Q: What does r²SCAN give for Sc on Si's site next to interstitial C in 4H-SiC in P63mc (4H polytype, charge -1, on the Si site with 4 C at 1.88 to 1.89 Å and the C site with 4 Si at 1.89 Å) (remark: such values missed their lab check)?
A: The initial-state C 1s binding-energy shift from the perfect crystal (one atom 2.9 Å from the defect's centre) is -1.73 eV, the initial-state C 1s binding-energy shift from the perfect crystal (mean over 2 atoms 3.2 Å from the defect's centre) is -0.32 eV, the initial-state Si 2p binding-energy shift from the perfect crystal (mean over 2 atoms 3.5 Å from the defect's centre) is -0.60 eV, the initial-state Si 2p binding-energy shift from the perfect crystal (mean over 2 atoms 3.6 Å from the defect's centre) is -0.53 eV, the initial-state C 1s binding-energy shift from the perfect crystal (one atom 3.7 Å from the defect's centre) is 0.04 eV and the initial-state Si 2p binding-energy shift from the perfect crystal (one atom 3.9 Å from the defect's centre) is -0.66 eV.